Within r²SCAN+rVV10, Ti4GaSe8Cl3 in P3m1, #156 is found to have a crystallographic density Dx of 4.11 g/cm³, an energy relative to competing phases of 64 meV atom⁻¹, a cohesive energy Ec of 4.30 eV atom⁻¹ and an electronic DOS g(EF) of 0.11 per eV per atom. Within r2SCAN, a neutral vacant N site (Va(N)) in HfErN2 in Fd-3m, #227 (N-rich) is found to have an energy of formation of 4.5 eV.